First-principles data

At the PBEsol level, Cd₃SnSe₄ (space group I4̄2m) (remark: doubtful: the cell is unstable against strain in DFT) shows an elastic constant C11 of 54.29 GPa, an elastic constant C12 of 43.20 GPa, an elastic constant C13 of 42.64 GPa, an elastic constant C33 of 53.79 GPa and an elastic constant C44 of -6.92 GPa.
At the PET-OMat-S (machine-learned potential) level, Zr₆GaSi (space group P6̄m2) (remark: doubtful: the cell is unstable against strain in DFT) shows an elastic constant C11 of 103.0 GPa, an elastic constant C12 of 139.5 GPa, an elastic constant C13 of 74.04 GPa, an elastic constant C33 of 171.4 GPa and an elastic constant C44 of 48.88 GPa.
According to MACE-MPA-0 (machine-learned potential), Ag₂PbSe₂O₈ (space group R3̄m) (remark: doubtful: the cell is unstable against strain in DFT) has an elastic constant C11 of 70.54 GPa, an elastic constant C12 of 39.90 GPa, an elastic constant C13 of 40.72 GPa, an elastic constant C33 of 79.71 GPa and an elastic constant C44 of -18.18 GPa.
According to MACE-MPA-0 (machine-learned potential), Co₂Ni₂GeTi (space group P4mm) (remark: doubtful: it relaxed to a cell whose proportions differ from the given one's by over 8%) has an elastic constant C11 of 172.4 GPa, an elastic constant C12 of 215.2 GPa, an elastic constant C13 of 174.0 GPa, an elastic constant C33 of 207.2 GPa and an elastic constant C44 of 59.76 GPa.
According to HSE06, TiAuSi₂ (space group P4/mmm) (remark: doubtful: the cell is unstable against strain in DFT) has an elastic constant C11 of 148.3 GPa, an elastic constant C12 of 186.9 GPa, an elastic constant C13 of 103.3 GPa, an elastic constant C33 of 237.0 GPa and an elastic constant C44 of 23.80 GPa.
At the PBEsol level, SrMgO₂ (space group P4/nmm) (remark: doubtful: the cell is unstable against strain in DFT) shows an elastic constant C11 of -1224 GPa, an elastic constant C12 of 1507 GPa, an elastic constant C13 of 38.02 GPa, an elastic constant C33 of 197.3 GPa and an elastic constant C44 of 46.45 GPa.
At the PBEsol level, Ca₂PH (space group P3̄m1) (remark: doubtful: the cell is unstable against strain in DFT) shows an elastic constant C11 of 74.66 GPa, an elastic constant C12 of 20.41 GPa, an elastic constant C13 of 0.78 GPa, an elastic constant C33 of 62.92 GPa and an elastic constant C44 of -4.60 GPa.
According to PBEsol, BaCaTiSe₄ (space group P4/nbm) (remark: doubtful: the cell is unstable against strain in DFT) has an elastic constant C11 of 43.90 GPa, an elastic constant C12 of 9.88 GPa, an elastic constant C13 of 12.26 GPa, an elastic constant C33 of 65.19 GPa and an elastic constant C44 of -7.77 GPa.
At the PBEsol level, Ta₂Nb₂GeSi (space group P4mm) (remark: doubtful: the cell is unstable against strain in DFT) shows an elastic constant C11 of 215.6 GPa, an elastic constant C12 of 249.7 GPa, an elastic constant C13 of 116.3 GPa, an elastic constant C33 of 406.0 GPa and an elastic constant C44 of 71.89 GPa.
According to PBEsol, BaAu₂Te₂ (space group I4/mmm) (remark: doubtful: the cell is unstable against strain in DFT) has an elastic constant C11 of 81.16 GPa, an elastic constant C12 of 31.00 GPa, an elastic constant C13 of 44.01 GPa, an elastic constant C33 of 78.69 GPa and an elastic constant C44 of -34.88 GPa.
According to PET-OMat-S (machine-learned potential), Mg₂Ir₂P (space group P4/mbm) (remark: doubtful: the cell is unstable against strain in DFT) has an elastic constant C11 of 168.5 GPa, an elastic constant C12 of 230.9 GPa, an elastic constant C13 of 69.03 GPa, an elastic constant C33 of 169.0 GPa and an elastic constant C44 of 32.59 GPa.
At the PET-MAD-S 1.6+D3(BJ) (machine-learned potential) level, Fr₃ScF₆ (space group I4/m) shows an elastic constant C11 of 38.09 GPa, an elastic constant C12 of 27.38 GPa, an elastic constant C13 of 27.57 GPa, an elastic constant C33 of 44.04 GPa and an elastic constant C44 of -0.11 GPa.
According to SevenNet-0 (machine-learned potential), TiVGe (space group P4/nmm) has an elastic constant C11 of 132.3 GPa, an elastic constant C12 of 136.8 GPa, an elastic constant C13 of 112.4 GPa, an elastic constant C33 of 218.2 GPa and an elastic constant C44 of 43.34 GPa.
According to EAM (force field), TiPt2Al (space group Fm-3m) has an elastic constant C11 of 128.7 GPa, an elastic constant C12 of 147.2 GPa and an elastic constant C44 of 58.54 GPa.
According to PBEsol, Pd₂NiSn (space group Fm3̄m) (remark: doubtful: the cell is unstable against strain in DFT) has an elastic constant C11 of 167.3 GPa, an elastic constant C12 of 185.5 GPa and an elastic constant C44 of 93.50 GPa.
According to MACE-MPA-0 (machine-learned potential), Ga5In3N6As2 (space group P3m1) has an elastic constant C11 of 112.9 GPa, an elastic constant C12 of 43.62 GPa, an elastic constant C13 of 18.54 GPa, an elastic constant C33 of 91.75 GPa and an elastic constant C44 of -14.45 GPa.
At the BLYP level, PbZn₃O₄ (space group P4̄m2) (remark: doubtful: the cell is unstable against strain in DFT) shows an elastic constant C11 of 158.7 GPa, an elastic constant C12 of 50.96 GPa, an elastic constant C13 of 85.49 GPa, an elastic constant C33 of 120.7 GPa and an elastic constant C44 of -99.60 GPa.
At the SevenNet-l3i5 (machine-learned potential) level, ScB₄N₅ (space group I4̄m2) shows an elastic constant C11 of 578.6 GPa, an elastic constant C12 of 68.06 GPa, an elastic constant C13 of 237.1 GPa, an elastic constant C33 of 568.5 GPa and an elastic constant C44 of -29270 GPa.
According to PBEsol, MgSn2ZnSe4 (space group P-42m) (remark: doubtful: the cell is unstable against strain in DFT) has an elastic constant C11 of 41.79 GPa, an elastic constant C12 of 36.94 GPa, an elastic constant C13 of 41.63 GPa, an elastic constant C33 of 63.74 GPa and an elastic constant C44 of -46.23 GPa.
At the PET-OMat-S (machine-learned potential) level, ScPt₂ (space group I4/mmm) (remark: doubtful: the cell is unstable against strain in DFT) shows an elastic constant C11 of 127.5 GPa, an elastic constant C12 of 181.6 GPa, an elastic constant C13 of 131.9 GPa, an elastic constant C33 of 204.6 GPa and an elastic constant C44 of 48.89 GPa.
According to HSE06, AgAl₄Si (space group P4/mmm) has an elastic constant C11 of 75.00 GPa, an elastic constant C12 of 100.0 GPa, an elastic constant C13 of 85.32 GPa, an elastic constant C33 of 61.78 GPa and an elastic constant C44 of 30.81 GPa.
At the PET-OMAD-S (machine-learned potential) level, Ag₂Si (space group P4/nmm) (remark: doubtful: the cell is unstable against strain in DFT) shows an elastic constant C11 of 123.2 GPa, an elastic constant C12 of 92.27 GPa, an elastic constant C13 of 79.22 GPa, an elastic constant C33 of 195.8 GPa and an elastic constant C44 of -24.80 GPa.
According to PBEsol, MgPd₃Co₂ (space group P3̄m1) (remark: doubtful: the cell is unstable against strain in DFT) has an elastic constant C11 of 237.2 GPa, an elastic constant C12 of 158.4 GPa, an elastic constant C13 of 94.15 GPa, an elastic constant C33 of 277.1 GPa and an elastic constant C44 of 20.66 GPa.
According to PET-OMAD-S (machine-learned potential), ZrAuCd4 (space group P6/mmm) has an elastic constant C11 of 149.6 GPa, an elastic constant C12 of 82.13 GPa, an elastic constant C13 of 52.56 GPa, an elastic constant C33 of 159.1 GPa and an elastic constant C44 of -9.75 GPa.